Simulation summary

compound, space group, theory, result
NaICl4, "C2/c, monoclinic", r²SCAN+rVV10, average volume of sodium atoms by Bader partitioning 9.3 Å3; average volume of iodine atoms by Bader partitioning 27.2 Å3; average volume of chlorine atoms by Bader partitioning 33.8 Å3
Zr3Se2, I4/mmm, r²SCAN+rVV10, average volume of zirconium atoms by Bader partitioning 18.8 Å3; average volume of selenium atoms by Bader partitioning 25.9 Å3
Cr2MnBaO8, "P-3m1, trigonal", r²SCAN+U, average volume of barium atoms by Bader partitioning 24.1 Å3; average volume of manganese atoms by Bader partitioning 9.4 Å3; average volume of chromium atoms by Bader partitioning 7.3 Å3; average volume of oxygen atoms by Bader partitioning 16.9 Å3
NiPO4, P21/c, r²SCAN+U, average volume of nickel atoms by Bader partitioning 9.6 Å3; average volume of phosphorus atoms by Bader partitioning 2.8 Å3; average volume of oxygen atoms by Bader partitioning 17.4 Å3